r2SCAN+U predicts that AgMnCrCl₆ [P3̄1c] has an effective hole mass parallel to the ab plane of 2.4 mₑ and a hole effective mass along c of 1.3 mₑ.